Computed values

According to PET-OMAD-S (machine-learned potential), MgHgS2 [P3m1] (+2.25% uniaxial strain along [1-100]) has a volume of 24 Å3/atom.